Computed values

PBEsol ΔSCF on r2SCAN+rVV10 geometries predicts that a surface Al atom (bonded to F and 4 O, and to P of the adsorbate; 1.8 Å below the adsorbate-free surface's top heavy atom) beside intact adsorbed PH3 on amorphous Al2O3 with 7.2 F per nm² (coverage 0.90 per nm²) (remark: its lab check passed, but had no case like this; one small patch, and a learned potential made the glass; the surface is metastable, as it has a lower form) has a binding energy offset of the aluminum 2p3/2 photoemission peak from the substrate's own peak of 0.49 eV.

LAK with a full core hole on r2SCAN geometries gives an O atom (neighbours Ga at 1.85 Å (which has 4 O), Ga at 1.96 Å (4 O), Zn at 2.00 Å (4 O); 2.29 Å from the defect) at an O vacancy (charge +2; the missing O was bonded to 1 In, 1 Ga and 1 Zn; nearest metals In at 1.9 Å, Zn at 2.0 Å, Ga at 2.5 Å, Ga at 3.1 Å and Ga at 3.3 Å) in a-InGaZnO4 (cooling rate 270 K/ps) (broadening width 1 eV, energies corrected to reproduce the experimental peak in ZnO) (remark: such values missed their lab check; a learned potential made the glass) a rising-edge energy at 0.25 Mb in the O K-edge absorption spectrum of 532.30 eV, a spectral centroid Ec of the oxygen K-edge absorption in the range 528 to 548 eV of 538.55 eV, an O K-edge XAS peak position (1st of 3 peaks) of 534.3 eV, an energy position of oxygen K-edge XANES peak 2 of 3 of 541.9 eV and a hν at O K-edge XAS peak 3 of 3 of 544.7 eV.

DFT (r2SCAN) gives an N vacancy near the interface of Si3N4 on the polar faces of GaN (6.0 Å into the GaN from interface 2, the N face, (000-1), of GaN against Si3N4, total charge +2, reaction: H in the N vacancy → the vacancy + H on a nearby anion) (remark: one path at one site in one model; the products have a lower arrangement; not checked against measurements) an Ea,rev of 1.16 eV and a reaction energy (negative = exothermic) of 1.12 eV.

RPBE on rescaled r2SCAN geometries gives a free-standing 0.51 nm thick (10-10) film of TaN [P-6m2] (4 atomic layers, unlike faces with the top one Ta-terminated) (remark: not checked against measurements) an energy ΔE above the bulk crystalline phase (T = 0 K) of 0.668 eV atom⁻¹ and an effective surface energy γ_eff at 0 K (excess energy per nominal area) of 2.48 J m-2.